DFT results

Ba₄B₁₁O₂₀F(100) slab (Cmc2₁, #36) / DFT-r2SCAN / γ_surf: 0.58 J/m^2
HgXe₇I₈F₅₆(221̄) slab (C2/m, #12) / r²SCAN+rVV10 / γ_surf: 0.21 J/m^2
Ti₃Ir₃Al₂(112̄3) slab (R3̄m, #166) / DFT-r2SCAN / γ_surf: 1.40 J/m^2
PbMg₇Sc₁₆O₃₂(110) slab (P4̄3m, #215) / DFT-r2SCAN / γ_surf: 1.65 J/m^2
TiW₂Re(112) slab (Immm, #71) / DFT-r2SCAN / γ_surf: 3.24 J/m^2
ErCoSi (Pnma), (102) surface / DFT-r2SCAN / γ_surf: 1.70 J/m^2
smithsonite (ZnCO3) (R-3c), (10-17) surface / DFT-r2SCAN / γ_surf: 0.62 J/m^2
Mg₂GeO₄(100) slab (Fd3̄m, #227), another cut / DFT-r2SCAN / γ_surf: 1.90 J/m^2
moissanite-6H (SiC), (101̄0) slab / DFT-r2SCAN / γ_surf: 3.59 J/m^2 [measured: SiC (hexagonal, P63mc): mean surface energy 3 J/m²]
Mo₆Ni₇(101̄4) slab (R3̄m, #166) / DFT-r2SCAN / γ_surf: 2.83 J/m^2
Ge₃Sb₄O₁₂(332) slab (I4̄3d, #220) / DFT-r2SCAN (remark: perhaps lowered by a distortion) / γ_surf: 0.90 J/m^2
thorium brannerite (ThTi₂O₆), (201̄) slab / r²SCAN+rVV10 / γ_surf: 1.02 J/m^2
Y₃Si₂(211) slab (P4/mbm, #127) / DFT-r2SCAN / γ_surf: 1.23 J/m^2
Cu₂InGaTe₂Se₂(110) slab (C2, #5) / r²SCAN+rVV10 / γ_surf: 0.53 J/m^2
Ta3In (P4/mmm), (001) surface / DFT-r2SCAN / γ_surf: 1.75 J/m^2
MoN₂(111) slab (Fd3̄m, #227) / DFT-r2SCAN (remark: may be polar) / γ_surf: 1.39 J/m^2
Mo₃S₄(213̄1) slab (R3̄, #148) / DFT-r2SCAN / γ_surf: 0.54 J/m^2
Mo₃Zn₂N(221) slab (P4₁32, #213) / r²SCAN+rVV10 / γ_surf: 2.53 J/m^2
Ga₂Se₅(001) slab (C2/m, #12) / r²SCAN+rVV10 / γ_surf: 0.19 J/m^2
MgCdSeS(010) slab (Pna2₁, #33) / DFT-r2SCAN / γ_surf: 0.46 J/m^2
Hf₃NiSi₃(001) slab (C2/m, #12), no spin / DFT-r2SCAN / γ_surf: 1.86 J/m^2
LiCu₂TaSe₄(001) slab (P4̄2m, #111) / DFT-r2SCAN (remark: may be polar) / γ_surf: 0.51 J/m^2
TiNbB₄(0001) slab (P6/mmm, #191) / r²SCAN+rVV10 / γ_surf: 3.92 J/m^2
Ba₃SiS₅(011) slab (Pnma, #62) / DFT-r2SCAN / γ_surf: 0.42 J/m^2
TiW₇(102) slab (P4/mmm, #123) / DFT-r2SCAN / γ_surf: 3.67 J/m^2
Ti₆CO₂(21̄1̄2) slab (P3̄1m, #162) / DFT-PBEsol / γ_surf: 2.27 J/m^2
La₂Pd₅Cu₅(130) slab (Cmmm, #65) / DFT-r2SCAN / γ_surf: 1.44 J/m^2
La7YCu16O32 (C2), (100) surface / DFT-r2SCAN / γ_surf: 1.27 J/m^2
ZrPdSn(310) slab (F4̄3m, #216) / r²SCAN+rVV10 / γ_surf: 2.08 J/m^2
Bi₂(SeO₃)₂(SeO₄) (C2/c, #15), (110) slab / r²SCAN+rVV10 / γ_surf: 0.45 J/m^2
Sc4AuGa3 (P4/mmm), (214) surface / r²SCAN+rVV10 / γ_surf: 1.51 J/m^2
BiMoO₄(011) slab (Pnna, #52) / DFT-r2SCAN / γ_surf: 0.52 J/m^2